Computed values

At the r2SCAN+D3(BJ)-ATM level, AlN (+1.2% shear strain between [0001] and [1-100]) shows a theoretical smallest direct gap of 4.931 eV. In the lab, unstrained AlN (wurtzite, P63mc) shows a band gap of 6.2 eV (298 K).

At the PBE level, Ni5In4Sn3 in I4mm shows a net moment of 0.00 μB per atom.

At the PBEsol level, ZrMn2 Laves phase shows a net moment of 0.32 μB per atom.

At the PBE level, Mg6LuSc in P-6m2 (+1.8% shear strain between [11-20] and [0001]) shows a density of states within about 0.2 eV of the Fermi level of 0.866 states/eV per atom.